First-principles data

TlBiTe2, (11-20) film, about 11 Å thick, with Lu for the outermost Bi by PW91 -> ionization potential 4.47 eV
W₂MoS₆ in Cm, sheet, 1 layer by HSE06@PBE -> computed VBM–CBM gap 2.43 eV
In₃Al₂P₅ in Cm by GGA-PBE -> lattice parameter along the a axis 7.069 Å, lattice parameter b 4.081 Å, unit-cell edge length c 16.87 Å
WMoO₆ in Pmn2₁, sheet, 3 layers by r²SCAN0 (remark: doubtful) -> electron affinity χ 6.49 eV